Simulation summary

1. bromellite (beryllium oxide), N on the O site (N_O): r2SCAN with HSE06 band edges (remark: a charge may not be stable; the carriers may be the host's own; this method missed its lab check) max. stable charge state q 4 e
2. bare Mo(110) slab, MoCl5 adsorbed on a full inhibitor layer of CF3COOH (bound by CF3COOH → C2OF3* + O* + ½ H2; 3.9 per nm²), 1.54 nm² cell: transition-state theory on optB88-vdW//r2SCAN+rVV10 (remark: not checked against measurements; with estimated vibrations) Arrhenius activation energy of molecular desorption at 400 °C 0.68 eV, log10 of the first-order rate constant for molecular desorption in s⁻¹ at 250 °C 10.2, log10 of the first-order rate constant for molecular desorption in s⁻¹ at 400 °C 11.7, log10 of the first-order rate constant for molecular desorption in s⁻¹ at 550 °C 12.7
3. amorphous SiO2 with 4.1 OH per nm², reaction Ru(tmm)(CO)3 → Ru(tmm)(CO)2* + CO (Ru(tmm)(CO)3 = tricarbonyl(trimethylenemethane)ruthenium) at a full inhibitor layer of butyltrihydroxysilane (bound by Si(nBu)(OH)3 + H* → SiC4H11O2* + H2O; 2.8 per nm²), less one molecule per cell,, 1.45 nm² cell: HSE06-D3(BJ)//r2SCAN+rVV10 (remark: not checked against measurements; one patch of a glass that a learned potential made; the slab has a lower form) transition-state energy referenced to the reactants at infinite separation 1.16 eV, transition-state energy relative to the adsorbed state 1.82 eV, ETS(inhibited) − ETS(uninhibited), each at its best site 0.21 eV, reaction energy to the adsorbed products, relative to the separated reactants 1.05 eV, net reaction energy with reactants and products at infinite separation 1.21 eV
4. Σ21 (541)[-111] symmetric tilt grain boundary in bcc Ta: LAK + Landauer transport (remark: the same calculation in r2SCAN missed its lab check) specific resistance 0.623 fΩ m², electron reflection coefficient R (mean) 50.5 %, G/A (Landauer) 0.8092 ×10¹⁵ S/m²
5. Ti at the Σ3 symmetric tilt boundary with (111) boundary plane and [1-10] tilt axis in fcc Ir, one solute atom per 0.77 nm²: PBEsol (remark: only its sign in r2SCAN was checked against measurements) Rice-Wang strengthening energy per solute atom (positive = strengthening, negative = embrittling), solute in its most stable site on either fracture surface -0.29 eV
6. amorphous Al2O3 with a surface fluorine density of 7.2 nm⁻², F atom (in F6Mo; bonded to Mo; one of 2 alike) of reacted MoF6 (turned into F6MoO (with O from the slab, on Al)), coverage 0.90 per nm²: PBEsol ΔSCF on r2SCAN+rVV10 geometries (remark: its lab check passed, but had no case like this; one small patch, and a learned potential made the glass; the surface is metastable, as it has a lower form; other products may be lower; less sure, as electrons probably drifted into a level that the hole pulls down) F 1s XPS binding energy referred to the vacuum level of the surface before adsorption and calibrated to a single measured peak 692.02 eV
7. diamond cubic silicon, Zr in an interstitial position (Zr_i), net spin 2 μB at charge +2 and 3 μB at charge +1: r2SCAN (remark: the spin is unsure; such values missed their lab check) E_rel (q = +2, from the q = +1 geometry) 0.07 eV, Huang-Rhys parameter for charge state +2, from the relaxed geometry of charge state +1 2.6, accepting-mode phonon energy ħΩ for charge state +2, along the +2/+1 configuration coordinate 26 meV, E_rel (q = +1, from the q = +2 geometry) 0.07 eV, Huang-Rhys parameter for charge state +1, from the relaxed geometry of charge state +2 2.4, accepting-mode phonon energy ħΩ for charge state +1, along the +2/+1 configuration coordinate 27 meV
8. CaF2 in Fm-3m, Ga on Ca's site: HSE06 (remark: this charge state isn't settled) shortest Ga–F separation, defect charge +1 1.85 angstrom, magnitude of the Ga displacement from its lattice site for defect charge +1 0.01 angstrom, shortest Ga–F separation, defect charge -1 2.54 angstrom, magnitude of the Ga displacement from its lattice site for defect charge -1 0.01 angstrom, shortest Ga–F separation, defect charge -4 2.46 angstrom, magnitude of the Ga displacement from its lattice site for defect charge -4 1.00 angstrom
9. bare CoSi2(111) slab whose topmost trilayer is Si–Co–Si, F atom (in FS; bonded to S) of reacted SF4 (split into FS (on Co and Si) and 3 × F (on Si)), coverage 0.91 per nm²: PBEsol ΔSCF on r2SCAN+rVV10 geometries (remark: its lab check passed, but had no case like this; other products may be lower) Fermi-referenced F 1s XPS binding energy calibrated to a single measured peak 684.40 eV
10. gaseous ZrCl3(Me-amd), name: trichloro(N,N'-dimethylacetamidinato)zirconium: ωB97M-V//ωB97X-D3(BJ) ΔE_relax (cation, neutral geometry → cation geometry) -0.41 eV, ΔE_relax (anion, neutral geometry → anion geometry) -0.39 eV
11. gaseous Ir(O)H⁻, doublet, anion of: hydridooxoiridium: B2GP-PLYP-D3(BJ)//ωB97X-D3(BJ) electronic energy difference E(quartet) − E(doublet) 0.59 eV
12. gas-phase dissociation SnMe2I2⁺ (rearranged) → SnMeI2⁺ + CH3: ωB97M-V//ωB97X-D3(BJ) (remark: not checked against measurements) energy change on dissociation at 0 K 1.41 eV
13. amorphous Ta2O5 with a surface OH concentration of 4.7 per nm², reaction O-H* + ZrCp(NMe2)3 → O-Zr(C5H5)(NMe2)2* + HNMe2 (first ligand exchange), 1.27 nm² cell: ωB97M-V//r2SCAN+rVV10 (remark: not checked against measurements; one patch of a glass that a learned potential made) adsorption energy before reaction, E(adsorbed) − E(separated) -1.50 eV, net reaction energy including product desorption, from separated reactants to separated products -1.90 eV, E(separated products, best site found) − E(separated reactants) -2.04 eV, reaction energy ΔE, separated reactants → adsorbed products (before desorption) -2.96 eV, desorption energy of the gas-phase product 1.07 eV
14. am-InGaZnO4, O atom (bonded to 1 Ga and 2 Zn; 2.72 Å from the defect) at interstitial H (charge -1; as H on metal; nearest metals Ga at 1.6 Å, Zn at 2.9 Å, Ga at 3.2 Å, In at 3.2 Å and Ga at 3.3 Å): r2SCAN (remark: such values missed their lab check; a learned potential made the glass; usually not the lowest form at this charge) C_Q(¹⁷O) 5.39 MHz, EFG tensor asymmetry 0.22
15. La-doped polar orthorhombic Hf0.5Zr0.5O2 (Pca2₁) with La on 6.25% of cation sites and charge-compensating vacancies on 1.56% of O sites, (001) film at -3% biaxial strain, one quasi-random Hf15Zr15La2O63 cell: r2SCAN+rVV10 mean Bader net atomic charge on lanthanum 2.13 e, mean Bader net atomic charge on hafnium 2.72 e, mean Bader net atomic charge on zirconium 2.67 e, mean Bader net atomic charge on oxygen -1.35 e
16. 6-atom palladium nucleus on the graphene surface, lowest heaped or upright form: r2SCAN+rVV10 r_min(Pd-Pd) within the cluster 2.54 angstrom, shortest adsorbate–C(surface) distance 2.21 angstrom, net Bader charge of the cluster 0.35 e, net Hirshfeld spin moment of the cluster 1.9 μ_B, cluster–support adhesion energy, E_adh (gas-phase cluster fixed in the adsorbed geometry as reference, positive for binding) 2.35 eV